| compound | case | method | combined contribution of all cadmium atoms to the net spin magnetisation [electrons] | combined contribution of all nitrogen atoms to the net spin magnetisation [electrons] | combined contribution of all silicon atoms to the net spin magnetisation [electrons] |
|---|---|---|---|---|---|
| beta-Si3N4 | Cd substitutional on Si (CdSi), q = 0, S = 1, approx. Cs point group | DD-PBE0 on HSE06 geometries | 0.03 | 1.96 | 0.01 |